DFT results

At the r²SCAN+U level, the strontium tin molybdenum oxide Sr2SnMoO6 [P21/c, No. 14] shows a calculated least direct gap of 1.09 eV.